compound & system & functional & remark & result \\
\hline
GaF₂I + HI → GaFI₂ + HF (gas-phase protonolysis) & - & CCSD(T)//ωB97X-D3(BJ) & the same calculation in ωB97M-V missed its lab check on activation energies; its basis overbinds saddles with such heavy atoms, so the barrier is probably too low & activation enthalpy ΔH‡ at 298 K for the singlet pathway from isolated reactants -16.4 kJ mol⁻¹ \\
vapor-phase oxidative addition (OA) step RhCl(PF₃) + PH₃ → RhH(PH₂)Cl(PF₃) & - & ωB97M-V//ωB97X-D3(BJ) & this method missed its lab check on activation energies & enthalpy barrier at 298 K with respect to the free reactants on the triplet potential energy surface -7.7 kJ mol⁻¹ \\
gas-phase protolysis of the Ta–Cp bond in TaCp(CO)4 by HCl, giving TaCl(CO)₄ + CpH & - & PW6B95-D3(BJ)//ωB97X-D3(BJ) & the same calculation in ωB97M-V missed its lab check on activation energies & activation enthalpy ΔH‡ at 298 K for the singlet pathway from isolated reactants 149.6 kJ mol⁻¹ \\
vapor-phase abstraction reaction of (ethylcyclopentadienyl)dicarbonylrhodium with NH₂ to Rh(cyclo[C(CHCH₃)CHCHCHCH])(CO)₂ + NH₃ & - & PBE0-D3(BJ)//ωB97X-D3(BJ) & the same calculation in ωB97M-V missed its lab check on activation energies & enthalpy barrier at 298 K with respect to the free reactants on the doublet potential energy surface 3.3 kJ mol⁻¹ \\
gas-phase protolysis Ru(CH2CHCH2)2(cod) + N2H4 → Ru(CH2CHCH2)(NH2NH)(cod) + CH3CHCH2 & cod: 1,5-cyclooctadiene & r2SCAN-D4//ωB97X-D3(BJ) & the same calculation in ωB97M-V missed its lab check on activation energies; a far lower saddle may exist & activation enthalpy ΔH‡ at 298 K for the singlet pathway from isolated reactants 61.2 kJ mol⁻¹ \\
gas-phase oxidative addition IrCp + CH3OH → IrH(CH3O)Cp & - & PBE0-D3(BJ)//ωB97X-D3(BJ) & the same calculation in ωB97M-V missed its lab check on activation energies; strong spin-orbit coupling is left out & enthalpy barrier at 298 K with respect to the free reactants on the triplet potential energy surface -52.6 kJ mol⁻¹ \\
SnCl₂I₂ + HI → SnClI₃ + HCl (gas-phase protonolysis) & - & ωB97M-V//ωB97X-D3(BJ) & this method missed its lab check on activation energies & activation enthalpy ΔH‡ at 298 K for the singlet pathway from isolated reactants 79.3 kJ mol⁻¹ \\
RuHCl₃ + H₂ → RuH₂Cl₂ + HCl (gas-phase protonolysis) & - & PW6B95-D3(BJ)//ωB97X-D3(BJ) & the same calculation in ωB97M-V missed its lab check on activation energies; a ground state's spin is unsure & activation enthalpy ΔH‡ at 298 K for the singlet pathway from isolated reactants 69.1 kJ mol⁻¹ \\
vapor-phase conversion of Nb(CH₃)₃Cl₂ and OH into Nb(CH₂)(CH₃)₂Cl₂ and H₂O by an abstraction mechanism & - & r2SCAN-D4//ωB97X-D3(BJ) & the same calculation in ωB97M-V missed its lab check on activation energies & enthalpy barrier at 298 K with respect to the free reactants on the doublet potential energy surface -30.5 kJ mol⁻¹ \\
gas-phase protolysis SiH3N(CH3)2 + (CH3)3CNH2 → SiH2(N(CH3)2)(NHC(CH3)3) + H2 & - & PBE0-D3(BJ)//ωB97X-D3(BJ) & the same calculation in ωB97M-V missed its lab check on activation energies & activation enthalpy ΔH‡ at 298 K for the singlet pathway from isolated reactants 119.3 kJ mol⁻¹ \\
oxidative addition of CH₃CH₂I to Rh(hfac)(CO) in the gas phase, giving Rh(C₂H₅)(hfac)I(CO) & hfac: hexafluoroacetylacetonate & PW6B95-D3(BJ)//ωB97X-D3(BJ) & the same calculation in ωB97M-V missed its lab check on activation energies; backside and radical paths weren't searched & activation enthalpy ΔH‡ at 298 K for the singlet pathway from isolated reactants -47.9 kJ mol⁻¹ \\
the gas-phase abstraction Al(CH3CH(CH3)O)(CH3)2 + H → Al(CH3CH(CH3)O)(CH2)(CH3) + H2 & - & PW6B95-D3(BJ)//ωB97X-D3(BJ) & the same calculation in ωB97M-V missed its lab check on activation energies & enthalpy barrier at 298 K with respect to the free reactants on the doublet potential energy surface 21.6 kJ mol⁻¹ \\
protonolysis reaction RhF₆ + CH₃CH(CH₃)OH → Rh(CH₃CH(CH₃)O)F₅ + HF in the gas phase & - & r2SCAN-D4//ωB97X-D3(BJ) & the same calculation in ωB97M-V missed its lab check on activation energies & ΔH_act at 298 K (quartet PES, separated reactants as zero) 15.7 kJ mol⁻¹ \\
the gas-phase protolysis In(CH3)(NH2)2 + NH3 → In(NH2)3 + CH4 & - & CCSD(T)//ωB97X-D3(BJ) & the same calculation in ωB97M-V missed its lab check on activation energies; its basis overbinds saddles with such heavy atoms, so the barrier is probably too low & activation enthalpy ΔH‡ at 298 K for the singlet pathway from isolated reactants 100.9 kJ mol⁻¹ \\
gas-phase reaction Rh(Me-amd)(CO)₂ + SiH₂Cl₂ → Rh(Me-amd)(SiH₂Cl)Cl(CO)₂ & Me-amd: N,N'-dimethylacetamidinate & r2SCAN-D4//ωB97X-D3(BJ) & the same calculation in ωB97M-V missed its lab check on activation energies; a lower saddle may exist & activation enthalpy ΔH‡ at 298 K for the singlet pathway from isolated reactants 63.2 kJ mol⁻¹ \\
the gas-phase ligand exchange GeH2Cl2 + SiH4 → GeH3Cl + SiH3Cl & - & ωB97M-V//ωB97X-D3(BJ) & not checked against measurements & activation enthalpy ΔH‡ at 298 K for the singlet pathway from isolated reactants 159.8 kJ mol⁻¹ \\
gas-phase protolysis Ni(Me-amd)2 + N2H4 → Ni(Me-amd)(NH2NH) + HMe-amd & HMe-amd: N,N'-dimethylacetamidine, Me-amd: N,N'-dimethylacetamidinate & PBE0-D3(BJ)//ωB97X-D3(BJ) & the same calculation in ωB97M-V missed its lab check on activation energies; the saddle lies below the separated products & activation enthalpy ΔH‡ at 298 K for the singlet pathway from isolated reactants -40.2 kJ mol⁻¹ \\
metathesis reaction WH₃F₃ + SiH₄ → WH₄F₂ + SiH₃F in the gas phase & - & ωB97M-V//ωB97X-D3(BJ) & not checked against measurements & activation enthalpy ΔH‡ at 298 K for the singlet pathway from isolated reactants 32.1 kJ mol⁻¹ \\
MoO₂(CH₃O)Br + CH₃OH → MoO₂(CH₃O)₂ + HBr (gas-phase protonolysis) & - & r2SCAN-D4//ωB97X-D3(BJ) & the same calculation in ωB97M-V missed its lab check on activation energies; the saddle lies below the separated products & activation enthalpy ΔH‡ at 298 K for the singlet pathway from isolated reactants 11.9 kJ mol⁻¹ \\
MoOCl₃(g) + (CH₃)₃CNH₂(g) → MoO((CH₃)₃CNH)Cl₂(g) + HCl(g) & - & PBE0-D3(BJ)//ωB97X-D3(BJ) & the same calculation in ωB97M-V missed its lab check on activation energies & enthalpy barrier at 298 K with respect to the free reactants on the doublet potential energy surface 10.7 kJ mol⁻¹ \\
the gas-phase ligand exchange AlH(CH3)2 + SiH4 → AlH2(CH3) + SiH3CH3 & - & PBE0-D3(BJ)//ωB97X-D3(BJ) & not checked against measurements & activation enthalpy ΔH‡ at 298 K for the singlet pathway from isolated reactants 75.1 kJ mol⁻¹ \\
gas-phase ligand exchange Ti(N(CH3)2)3Cp + AlCl3 → Ti(N(CH3)2)2CpCl + Al(N(CH3)2)Cl2 & - & r2SCAN-D4//ωB97X-D3(BJ) & not checked against measurements; the saddle lies below the separated products & activation enthalpy ΔH‡ at 298 K for the singlet pathway from isolated reactants -124.2 kJ mol⁻¹ \\
gas-phase protolysis Ir(acac)3 + HI → Ir(acac)2I + Hacac & Hacac: acetylacetone (enol), acac: acetylacetonate & PBE0-D3(BJ)//ωB97X-D3(BJ) & the same calculation in ωB97M-V missed its lab check on activation energies & activation enthalpy ΔH‡ at 298 K for the singlet pathway from isolated reactants 87.5 kJ mol⁻¹ \\
the gas-phase protolysis AlH(CH3)2 + CH3C(O)OH → AlH(CH3C(O)O)(CH3) + CH4 & - & CCSD(T)//ωB97X-D3(BJ) & the same calculation in ωB97M-V missed its lab check on activation energies & activation enthalpy ΔH‡ at 298 K for the singlet pathway from isolated reactants -80.3 kJ mol⁻¹ \\